α-cristobalite SiO2 (101) slab, OCH3 coverage 4.9 nm⁻², etch step (*O)3Si(OCH3) + HF(g) + NH3(g) → (*O)2SiF(OCH3) + *OH + NH3(g) (HF breaking the Si-O back bond, with NH3 as the proton's relay), periodic slab with a lateral area of 1.63 nm² / HSE06-D3(BJ)//r2SCAN+rVV10 (remark: not checked against measurements; a better way to the gas may need less) / desorption energy of the gas-phase product 0.54 eV
amorphous InGaZnO4, O vacancy (charge +2) / r2SCAN (remark: not checked against measurements; a learned potential made the glass; without the cell's charged background, about 0.2 eV higher per unit of positive charge; with the core hole its sign may differ; some sites include a lasting rearrangement of the glass) / initial-state O 1s ⟨EB(with defect) − EB(without defect)⟩ over the same O atoms within 4 Å of the defect (average of 71 sites) 0.19 eV / lowest of 71 per-site averages of the initial-state O 1s XPS binding energy shift for oxygen within 4 Å of the defect, with respect to the same atoms in its absence -0.18 eV / highest of 71 per-site averages of the initial-state O 1s XPS binding energy shift for oxygen within 4 Å of the defect, with respect to the same atoms in its absence 0.44 eV
Co diffusion along the coincidence interface of Cu(001) with TiN(001), matched at 13:9 surface cells, rotated by 33.7°, TiN strained by 1.5% and 1.5% / r2SCAN (remark: this method missed its lab check; an idealized interface; may depend on the cell's width) / relative energy of the Co interstitial or interstitialcy, referenced to the most stable Co state there 0.44 eV
bromellite (BeO), B_{Be}-V_{Be} complex, charge -1, Cs symmetry, local vibrational mode: the only one, mainly a stretch of O-B / r2SCAN (remark: its lab check passed, but had no case like this; may lie within the host's longitudinal optical band) / harmonic vibrational frequency 1140 cm-1 / harmonic vibrational frequency with the defect's ¹¹B replaced by ¹⁰B 1170 cm-1 / ω_harm (¹⁶O→¹⁸O, one O at 1.42 Å from defect B) 1130 cm-1
cubic Sc2O3, Zr_{Sc}, Sc site, CN = 6 (O), d_avg = 2.12 Å, M = 0 μB (q = +1), 1 μB (q = 0) / HISS (remark: one charge is never the lowest (negative U); this method missed its lab check) / (+1/0) defect level above the top of the valence band 5.97 eV / (+1/0) defect level below the bottom of the conduction band 0.69 eV
an extra Y atom in amorphous Zr2Al2O7, Fermi level at mid-gap / r2SCAN+rVV10 on r2SCAN geometries (remark: not checked against measurements; a learned potential made the glass) / lowest-energy charge state 3 e
AlH(CH3)2I* → AlH(CH3)2* + I* on θ-CuAl2(101) (Al/Cu-terminated) / harmonic transition-state theory on RPBE//rev-vdW-DF2 (remark: the barrier may be far too high, as the path may not begin at the reactant's lowest pose) / 300 °C reverse rate constant per site at unit coverages, log10(k/s⁻¹) 8.6
one Br guest atom on suspended monolayer graphene with a V2 vacancy in which the 4 rim carbons are replaced by O, saddle-point configuration for penetration / rev-vdW-DF2 on r2SCAN+rVV10 geometries (remark: bonds of the sheet break open) / M_tot (spin) 0.00 μ_B
first intermediate in the aqueous cleavage of the Si-Si bond of SiH(SiH3)2-SiH3 (a cluster model of silicon) by HF2⁻, 1 further explicit water, etchant at 1 mol/L, associative path; at this point: adduct / B3LYP-D4/C-PCM / Si-Si bond distance (bond to the leaving group) 2.342 Å / Si–F distance to the incoming group 1.937 Å / angle θ between the newly formed bond and the bond to the leaving group (LG) 91 deg
CuI (110), reaction Cu* + I* + CH4(g) → Cu(CH3)* + HI(g) at a top Cu atom (originally bonded to 3 I), lateral cell area of 1.52 nm² / HSE06-D3(BJ)//r2SCAN+rVV10 (remark: not checked against measurements; includes a rearrangement of the surface) / reaction energy for uptake of the ligand 3.88 eV
gas-phase oxidative-addition pathway from RhH(PF3)3 + H2O to RhH2(OH)(PF3)3 / PBE0-D3(BJ)//ωB97X-D3(BJ) (remark: the same calculation in ωB97M-V missed its lab check on transition metals' reaction enthalpies; a species has a lower, rearranged form) / molar reaction enthalpy ΔrH at T = 298 K 54.2 kJ mol⁻¹
GaN(10-10) facet whose top Ga atoms each carry one NH2 and whose top N atoms each carry one H, etch step *Ga + *NH2 + HCl(g) + H2O(g) → *Ga-Cl + H2O(g) + NH3(g) (HCl turning NH2 into NH3, with H2O as the proton's relay), periodic slab with a lateral area of 0.99 nm² / r2SCAN+rVV10 (remark: not checked against measurements; a higher saddle may lie on the way; a lower path may exist; the saddle covers only a later part of the step) / activation energy barrier with the start of the path taken as zero 1.16 eV / ETS (relative to separated reactants) -1.06 eV
the reaction CH3C(CH)NC(CH2)NC(CH2)CH2* → CH3C(C)NC(CH2)NC(CH2)CH2* + H* on Al/Cu-terminated η2-CuAl(001) (axes b < c < a) / rev-vdW-DF2 (remark: not checked against measurements) / reaction energy relative to isolated adsorbed species, without coadsorbate interactions 0.56 eV
AlN in P63mc, Ca on Al's site at the threading screw (c-type) dislocation, Burgers vector [0001], line along [0001], lowest core structure found, one defect per 10.0 Å of line / r2SCAN (remark: not checked against measurements) / 0/-1 charge-state transition energy at the dislocation core, referenced to the bulk valence band edge 1.59 eV / +1/0 charge-state transition energy in the bulk crystal, away from the dislocation, referenced to the bulk valence band edge 0.11 eV / 0/-1 charge-state transition energy in the bulk crystal, away from the dislocation, referenced to the bulk valence band edge 0.57 eV
orthorhombic HfAl in Cmcm, N_{i}-V_{Al} complex, in a hole beside the vacant site / r2SCAN + defect scattering theory (remark: not checked against measurements) / direction-averaged residual resistivity per atomic percent in the dilute limit 30.8 μΩ cm per at.% / Δρ0,a/c in the dilute limit 13.1 μΩ cm per at.% / specific residual resistivity along the b axis (dilute limit) 42.7 μΩ cm per at.% / residual resistivity increase per at.% of defects along [001], dilute limit 36.7 μΩ cm per at.%
interstitial H close to the interfaces between SiO2 and both polar basal faces of 4H-SiC (model 3), 2.4 Å into the amorphous SiO2 from interface 2, the C face, (000-1), of 4H-SiC against SiO2, bonded to 1 O at charge +1, bonded to 1 O at charge -1 / HISS (remark: one site in one model; shallow levels aren't counted; includes a wider rearrangement of the stack; its rebonding leaves an atom further out short of a bond; involves a charge that breaks a bond of the interface's own; the H stays a proton, with its electrons on the stack's own atoms; its depth differs with its charge) / q(EF = E_VBM), 4H-SiC 1 e / thermodynamically stable charge state with the Fermi level at the 4H-SiC CBM -1 e